r2SCAN gives Ta5TiSi8 (space group #38) a crystal density of 9.271 g/cm^3, an average distance from each atom to its closest neighbor of 2.691 Å, a unit-cell parameter a of 4.692 Å, a lattice constant b of 4.692 Å, a cell length c of 19.16 Å and an average distance from the Ti site to its 14 nearest neighbors of 2.905 Å. r2SCAN gives La4VP2Se (space group #10) (remark: not the ground state) a crystal density of 5.370 g/cm^3, an average distance from each atom to its closest neighbor of 3.005 Å, a unit-cell parameter a of 7.540 Å, a lattice constant b of 4.238 Å, a cell length c of 7.569 Å and a ∠(a, c) of the conventional cell of 107.1 degrees. PBEsol predicts that Mn3CoPd2 (space group #123) has a crystal density of 9.024 g/cm^3, an average distance from each atom to its closest neighbor of 2.566 Å, a unit-cell parameter a of 2.944 Å, a cell length c of 9.270 Å and an average distance from the Co site to its 8 nearest neighbors of 2.489 Å. PBEsol gives HfV2C2 (space group #166) a crystal density of 8.893 g/cm^3, an average distance from each atom to its closest neighbor of 2.072 Å, a unit-cell parameter a of 3.032 Å, a cell length c of 21.42 Å and an average distance from the V site to its 3 nearest neighbors of 2.022 Å. PBEsol predicts that CaCuBi (space group #186) has a crystal density of 7.542 g/cm^3, an average distance from each atom to its closest neighbor of 2.820 Å, a unit-cell parameter a of 4.592 Å, a cell length c of 7.539 Å and a shortest Bi–X distance (X any atom) of 2.739 Å. HSE06+D3 gives TeSbCl (space group #156) a crystal density of 4.996 g/cm^3, an average distance from each atom to its closest neighbor of 2.910 Å, a unit-cell parameter a of 4.136 Å, a cell length c of 6.391 Å and an average distance from the Sb site to its 6 nearest neighbors of 2.916 Å. r2SCAN predicts that InLaS2 (space group #166) has a crystal density of 4.788 g/cm^3, an average distance from each atom to its closest neighbor of 2.695 Å, a unit-cell parameter a of 3.866 Å, a cell length c of 25.55 Å and an average distance from the La site to its 2 nearest neighbors of 2.828 Å. HSE06 predicts that ZnAl4Sb4S (space group R3m) has a crystal density of 4.155 g/cm^3, an average distance from each atom to its closest neighbor of 2.562 Å, a unit-cell parameter a of 4.298 Å, a cell length c of 51.88 Å and an average distance from the Sb site to its 4 nearest neighbors of 2.647 Å. r2SCAN predicts that HfFe4Ag (space group #216) has a crystal density of 10.03 g/cm^3, an average distance from each atom to its closest neighbor of 2.586 Å, a unit-cell parameter a of 6.963 Å and an average distance from the Ag site to its 16 nearest neighbors of 2.921 Å. r2SCAN predicts that Hf6ZrTiN2 (space group P4/mmm) (P4/mmm order with 67% unlike pairs) has a crystal density of 11.48 g/cm^3 and an average distance from each atom to its closest neighbor of 2.419 Å. r2SCAN gives CuAuIn3 (space group #10) a crystal density of 9.405 g/cm^3, an average distance from each atom to its closest neighbor of 2.749 Å, a unit-cell parameter a of 6.082 Å, a lattice constant b of 4.477 Å, a cell length c of 7.855 Å and a ∠(a, c) of the conventional cell of 92.75 degrees. r2SCAN predicts that TiPd2Cu4 (space group C2/m) has a crystal density of 9.308 g/cm^3, an average distance from each atom to its closest neighbor of 2.550 Å, a unit-cell parameter a of 8.729 Å, a lattice constant b of 3.527 Å, a cell length c of 6.014 Å and a ∠(a, c) of the conventional cell of 97.10 degrees. r2SCAN predicts that CaPdSi2Ge (space group I4mm) has a crystal density of 4.982 g/cm^3, an average distance from each atom to its closest neighbor of 2.571 Å, a unit-cell parameter a of 4.254 Å, a cell length c of 10.14 Å and an average distance from the Si site to its 8 nearest neighbors of 2.751 Å. r2SCAN gives platinum dialuminide (space group #139) a crystal density of 9.198 g/cm^3, an average distance from each atom to its closest neighbor of 2.587 Å, a unit-cell parameter a of 3.381 Å, a cell length c of 7.867 Å and an average distance from the Pt site to its 14 nearest neighbors of 2.894 Å. In experiments on PtAl2 (Fm-3m), the density is 7.963 g/cm³ (X-ray). r2SCAN gives Sn9Si7 (space group P3m1) a crystal density of 4.678 g/cm^3, an average distance from each atom to its closest neighbor of 2.581 Å, a unit-cell parameter a of 4.275 Å, a cell length c of 28.38 Å and an average distance from the Sn site to its 4 nearest neighbors of 2.694 Å. r2SCAN gives MnSi (space group Pm-3m) a crystal density of 6.516 g/cm^3, an average distance from each atom to its closest neighbor of 2.395 Å, a unit-cell parameter a of 2.766 Å and an average distance from the Mn site to its 8 nearest neighbors of 2.395 Å. In the lab, MnSi (P213) shows a density of 5.9 g/cm³ (given as specific gravity). r2SCAN predicts that TiAg (space group #123) has a crystal density of 7.710 g/cm^3 and an average distance from each atom to its closest neighbor of 2.809 Å. r2SCAN predicts that V3Re4 (space group #148) has a crystal density of 15.24 g/cm^3, an average distance from each atom to its closest neighbor of 2.612 Å, a unit-cell parameter a of 11.36 Å, a cell length c of 5.254 Å and an average distance from the Re site to its 8 nearest neighbors of 2.630 Å. r2SCAN predicts that CoIrSi (space group #194) has a crystal density of 12.94 g/cm^3, an average distance from each atom to its closest neighbor of 2.395 Å, a unit-cell parameter a of 3.939 Å, a cell length c of 5.332 Å and an average distance from the Ir site to its 14 nearest neighbors of 2.640 Å. HSE06 predicts that Ca2LaInCu2Se6 (space group Pm) has a crystal density of 5.238 g/cm^3, an average distance from each atom to its closest neighbor of 2.688 Å, a unit-cell parameter a of 8.466 Å, a lattice constant b of 4.049 Å, a cell length c of 8.837 Å and a ∠(a, c) of the conventional cell of 102.0 degrees. PBEsol gives Ca2ScAgS4 (space group #10) a crystal density of 3.692 g/cm^3, an average distance from each atom to its closest neighbor of 2.659 Å, a unit-cell parameter a of 6.591 Å, a lattice constant b of 3.872 Å, a cell length c of 6.778 Å and a ∠(a, c) of the conventional cell of 110.1 degrees. r2SCAN gives Cu4ZnSn (space group P-1) a crystal density of 8.867 g/cm^3, an average distance from each atom to its closest neighbor of 2.550 Å, a unit-cell parameter a of 3.323 Å, a lattice constant b of 4.659 Å, a cell length c of 6.015 Å and an average distance from the Sn site to its 12 nearest neighbors of 2.770 Å. r2SCAN gives Sc3Pd2Ga4 (space group P-6) a crystal density of 6.668 g/cm^3, an average distance from each atom to its closest neighbor of 2.664 Å, a unit-cell parameter a of 7.147 Å, a cell length c of 3.527 Å and an average first-shell bond length around the Ga site of 2.696 Å. r2SCAN gives ordered Mg2SnS1.5Te1.5 (space group #156) a crystal density of 4.696 g/cm^3, an average distance from each atom to its closest neighbor of 2.811 Å, a unit-cell parameter a of 4.040 Å, a cell length c of 20.36 Å and an average first-shell bond length around the Mg site of 2.790 Å. r2SCAN gives TiAuZn2 (space group #123) (remark: doubtful) a crystal density of 10.02 g/cm^3. r2SCAN predicts that MoRu2Ni (space group P4/mmm) has a crystal density of 11.16 g/cm^3, an average distance from each atom to its closest neighbor of 2.640 Å, a unit-cell parameter a of 3.811 Å, a cell length c of 3.654 Å and an average distance from the Mo site to its 12 nearest neighbors of 2.658 Å. HSE06 gives Ca4Sn3O10 (space group #139) a crystal density of 4.980 g/cm^3, an average distance from each atom to its closest neighbor of 2.126 Å, a unit-cell parameter a of 4.020 Å, a cell length c of 27.92 Å and an average distance from the Sn site to its 6 nearest neighbors of 2.013 Å. r2SCAN predicts that Mg3Pt4Al (space group I4/mmm) has a crystal density of 12.09 g/cm^3, an average distance from each atom to its closest neighbor of 2.687 Å, a unit-cell parameter a of 4.149 Å, a cell length c of 14.05 Å and an average distance from the Pt site to its 14 nearest neighbors of 2.894 Å. r2SCAN predicts that Co2NiPd2Al5 (space group #2) has a crystal density of 6.911 g/cm^3, an average distance from each atom to its closest neighbor of 2.467 Å, a unit-cell parameter a of 6.512 Å, a lattice constant b of 6.592 Å, a cell length c of 6.603 Å and an average distance from the Pd site to its 14 nearest neighbors of 2.730 Å. r2SCAN predicts that Zn4Ag3 (space group #139) has a crystal density of 9.054 g/cm^3, an average distance from each atom to its closest neighbor of 2.700 Å, a unit-cell parameter a of 3.059 Å, a cell length c of 22.94 Å and an average first-shell bond length around the Zn site of 2.796 Å. r2SCAN predicts that Ta3Rh3Cu4 (space group #156) has a crystal density of 12.67 g/cm^3, an average distance from each atom to its closest neighbor of 2.685 Å, a unit-cell parameter a of 2.757 Å, a cell length c of 22.02 Å and an average distance from the Rh site to its 12 nearest neighbors of 2.717 Å. PBEsol predicts that Ba3Mn2S6 (space group #139) (spins alternating (100) planes) has a crystal density of 4.479 g/cm^3 and an average distance from each atom to its closest neighbor of 2.536 Å.